Calculated properties

With PET-MAD-S 1.6 (machine-learned potential), we obtain for CuPF6 in Fm-3m (remark: without LO-TO splitting) a highest Γ-point phonon frequency of 773 cm-1. With GGA-PBEsol, we obtain for CsRb3Co2O4 in Amm2 a formation energy from the elements of -1.06 eV/atom.